Within r²SCAN, La3AgO5 (P3m1) is found to have a mass density of 6.22 g cm⁻³, an energy relative to the most stable decomposition products of 39 meV/atom, a cohesive energy per atom of 6.28 eV per atom and a N(EF) of 0.14 per eV per atom. RaTe3 (P-42_1m, No. 113) was studied in r²SCAN+rVV10, where its mass density equals 6.86 g cm⁻³, its energy relative to the most stable decomposition products equals -33 meV/atom and its cohesive energy per atom equals 3.35 eV per atom. V2OS3 (Cc) was studied in r²SCAN+rVV10, where its mass density equals 3.51 g cm⁻³, its energy relative to the most stable decomposition products equals 84 meV/atom, its cohesive energy per atom equals 5.05 eV per atom and its N(EF) equals 0.06 per eV per atom. Within r²SCAN+U, Ni7Fe22O40 (C2, No. 5) is found to have a mass density of 5.19 g cm⁻³ and an energy relative to the most stable decomposition products of 16 meV/atom. Within r²SCAN+rVV10, Zn4InP5 (P-1, No. 2) is found to have a mass density of 4.49 g cm⁻³, an energy relative to the most stable decomposition products of 42 meV/atom and a cohesive energy per atom of 2.96 eV per atom. Within r²SCAN, ZrVGe2 (Pnnm, No. 58) is found to have a mass density of 7.15 g cm⁻³, an energy relative to the most stable decomposition products of 36 meV/atom, a cohesive energy per atom of 5.15 eV per atom and a N(EF) of 0.42 per eV per atom. ErMo3 (R-3m, No. 166) was studied in r²SCAN, where its mass density equals 9.94 g cm⁻³, its energy relative to the most stable decomposition products equals 176 meV/atom and its N(EF) equals 0.90 per eV per atom. Ba2PtSiO6 (P2_12_12_1, No. 19) was studied in r²SCAN, where its mass density equals 6.57 g cm⁻³, its energy relative to the most stable decomposition products equals 35 meV/atom and its cohesive energy per atom equals 5.60 eV per atom. AgAsSe3 (P21) was studied in r²SCAN+rVV10, where its mass density equals 5.54 g cm⁻³, its energy relative to the most stable decomposition products equals 51 meV/atom and its cohesive energy per atom equals 2.93 eV per atom. Measurements on ZnSiO3 (amorphous) find a density of 3.86 g/cm³ (glass). Within r²SCAN, ZnSiO3 (P6_3/mmc, No. 194) is found to have a mass density of 5.01 g cm⁻³, an energy relative to the most stable decomposition products of 345 meV/atom and a cohesive energy per atom of 5.08 eV per atom. Within r²SCAN+rVV10, Zn3In2N4 (P6_3/mmc, No. 194) is found to have a mass density of 6.65 g cm⁻³, an energy relative to the most stable decomposition products of 65 meV/atom, a cohesive energy per atom of 3.32 eV per atom and a N(EF) of 0.00 per eV per atom. Within r²SCAN+rVV10, SiTeSe (P2_1/c, No. 14) is found to have a mass density of 4.10 g cm⁻³ and a cohesive energy per atom of 3.62 eV per atom. Within r²SCAN+rVV10, NbPSe (Immm) is found to have a mass density of 6.44 g cm⁻³, a cohesive energy per atom of 5.20 eV per atom and a N(EF) of 0.356 per eV per atom. ScAl2N3 (Pmn2_1, No. 31) was studied in r²SCAN, where its mass density equals 3.60 g cm⁻³, its energy relative to the most stable decomposition products equals 57 meV/atom and its cohesive energy per atom equals 6.02 eV per atom. Within r²SCAN, Ba3IrO5 (C2/m, No. 12) is found to have a mass density of 7.09 g cm⁻³, an energy relative to the most stable decomposition products of 183 meV/atom and a cohesive energy per atom of 5.16 eV per atom. BeB2O4 (Pmn2_1, No. 31) was studied in r²SCAN, where its mass density equals 3.22 g cm⁻³, its energy relative to the most stable decomposition products equals 86 meV/atom and its cohesive energy per atom equals 6.55 eV per atom. Within r²SCAN+rVV10, LaY3O6 (Ia-3, No. 206) (ISPIN = 1) is found to have a mass density of 5.33 g cm⁻³ and a cohesive energy per atom of 7.28 eV per atom. Within r²SCAN, Mn2Pt (I4/mmm, No. 139) is found to have a mass density of 11.31 g cm⁻³, an energy relative to the most stable decomposition products of 43 meV/atom, a cohesive energy per atom of 4.58 eV per atom and a N(EF) of 0.62 per eV per atom. AgBi2Te4 (R-3m, No. 166) was studied in r²SCAN+rVV10, where its mass density equals 7.20 g cm⁻³, its energy relative to the most stable decomposition products equals 36 meV/atom, its cohesive energy per atom equals 2.78 eV per atom and its N(EF) equals 0.19 per eV per atom. Within r²SCAN+rVV10, Pt2TiSiS6 (Cmc21) is found to have a mass density of 5.84 g cm⁻³, an energy relative to the most stable decomposition products of 49 meV/atom and a cohesive energy per atom of 4.88 eV per atom. Within r²SCAN+rVV10, In3SbS4 (Pnma, No. 62) is found to have a mass density of 4.83 g cm⁻³, an energy relative to the most stable decomposition products of 24 meV/atom and a cohesive energy per atom of 3.52 eV per atom. YMo2N3 (P-3, No. 147) was studied in r²SCAN, where its mass density equals 7.32 g cm⁻³, its energy relative to the most stable decomposition products equals 34 meV/atom, its cohesive energy per atom equals 5.98 eV per atom and its N(EF) equals 0.11 per eV per atom. Experimentally, V2WO7 (monoclinic, C2) has a density of 5.41 g/cm³ (directly measured, not X-ray). Within r²SCAN+U+rVV10, V2WO7 (Cm, No. 8) is found to have a mass density of 5.38 g cm⁻³. Re2Co21B6 (Fm-3m, No. 225) was studied in r²SCAN, where its mass density equals 9.95 g cm⁻³, its energy relative to the most stable decomposition products equals 34 meV/atom, its cohesive energy per atom equals 5.32 eV per atom and its N(EF) equals 0.95 per eV per atom.